First-principles data

Formula & Symmetry & Case & Functional & Remark & Result \\
\hline
MnRhCoSi (manganese rhodium cobalt silicide) & F$\bar{4}$3m & -3% biaxial strain parallel to (001), zero out-of-plane strain & PBEsol & - & orbital moment of the most magnetic element 0.019 μB; energy relative to the unstrained cell 37.91 meV/atom; mean in-plane stress, positive in tension -17.94 GPa \\
D03-ordered triiron aluminide & - & -1% (111) biaxial strain & PBEsol & - & orbital moment of the most magnetic element 0.051 μB; energy relative to the unstrained cell 3.416 meV/atom; mean in-plane stress, positive in tension -4.487 GPa \\
Fe-Ni-Ag compound FeNiAg$_{2}$ & P4mm & - & PBEsol & - & orbital moment of the most magnetic element 0.075 μB \\
Cr-Fe-Ir compound CrFeIr$_{2}$ & Pmmm & +3% biaxial strain parallel to (001), zero out-of-plane strain & r²SCAN & doubtful & orbital moment of the most magnetic element 0.086 μB; energy relative to the unstrained cell 45.98 meV/atom; mean in-plane stress, positive in tension 14.85 GPa \\
Ir-Co compound Ir$_{3}$Co & I4/mmm & -2% strain applied along the [001] axis & r²SCAN & doubtful & orbital moment of the most magnetic element 0.037 μB; energy relative to the unstrained cell 6.524 meV/atom; uniaxial stress, positive in tension -7.714 GPa \\
Zr-Ru-Mn-Al compound ZrRuMnAl & F$\bar{4}$3m & +0.8% strain applied along the [001] axis & PBEsol & - & orbital moment of the most magnetic element 0.072 μB; energy relative to the unstrained cell 0.469 meV/atom; uniaxial stress, positive in tension 1.289 GPa \\
Ti-Fe-Co compound Ti$_{2}$FeCo & P4/mmm & - & PBEsol & - & orbital moment of the most magnetic element 0.022 μB \\
Ti-Mn-Al compound TiMn$_{2}$Al & P4/mmm & - & PBEsol & - & orbital moment of the most magnetic element 0.030 μB \\
VMnIrRh & Pmmm & - & PBEsol & doubtful & orbital moment of the most magnetic element 0.036 μB \\
Sc-Fe-Co compound Sc$_{2}$FeCo$_{3}$ & R$\bar{3}$m & +1.6% biaxial strain parallel to (0001), zero out-of-plane strain & r²SCAN & doubtful & orbital moment of the most magnetic element 0.038 μB; energy relative to the unstrained cell 6.745 meV/atom; mean in-plane stress, positive in tension 4.650 GPa \\
FeS & P-6m2 & at 12 GPa & PBEsol & not the ground state & orbital moment of the most magnetic element 0.040 μB \\
Fe-Co-Ni compound Fe$_{2}$CoNi & I4/mmm & - & PBEsol & - & orbital moment of the most magnetic element 0.051 μB \\